[ωB97X-D3(BJ)] transition state of the gas-phase oxidative addition Rh(EtCp)(CO) + CH3CH2I → Rh(C2H5)(EtCp)I(CO), on the S = 0 spin surface: C-I distance (breaking bond) = 2.40 Å, C-I Mayer bond order (breaking bond) = 0.69, Rh-C distance (forming bond) = 2.61 Å, Rh-C Mayer bond order (forming bond) = 0.28, Rh-I distance (forming bond) = 2.63 Å, Rh-I Mayer bond order (forming bond) = 0.62